Computed values

crystal  symmetry  theory  bulk modulus [GPa]
MoSeS  P-3m1, trigonal  r²SCAN+D4  49
SnGeS4  I-4, tetragonal  r2SCAN meta-GGA  19